First-principles data

Calculations on BeZn$_{3}$Si$_{2}$O$_{8}$ in R3, #146 with derived from first-order quasi-harmonic phonons in HSE06 (with r2SCAN's k-mesh correction) yield a HSE06 thermoelastic relaxation strength Δ at room temperature of 0.80 parts per thousand.